DFT results

HISS predicts that substitutional Al on an In site with added H near the amorphous Al2O3/amorphous In3GaZn2O8 interface (at a depth of 2.3 Å in amorphous In3GaZn2O8 from interface 1) (remark: one site in one model; shallow levels aren't counted) has a stable charge across the gap of amorphous In3GaZn2O8 of 1 e.
TASK gives V_O defect in the interface region of a-HfO2 on a-In3GaZn2O8 (layer: amorphous HfO2, distance from interface 1: 2.0 Å, bonded atoms: 2 Hf + 1 Zn) (remark: one site in one model; shallow levels aren't counted; a lower structure may be missing) a stable charge across the gap of amorphous In3GaZn2O8 of 2 e.